First-principles data

compound, system, method, remark, shortest bond length Ni-Al [Å], longest bond length Ni-Al [Å], shortest bond length Ni-Ni [Å], longest bond length Ni-Ni [Å], bond length Ni-Ga (to the adsorbate) [Å]
clean NiAl(110), "surface Ni atom (bonded to 6 Al and 4 Ni, and to Ga of the adsorbate; 0.2 Å below the adsorbate-free surface's top heavy atom) beside intact adsorbed GaCl3, adsorbate coverage of 1.08 per nm²", r2SCAN+rVV10, "at best metastable, as a reacted form is lower", 2.38, 2.54, 2.74, 2.96, 2.28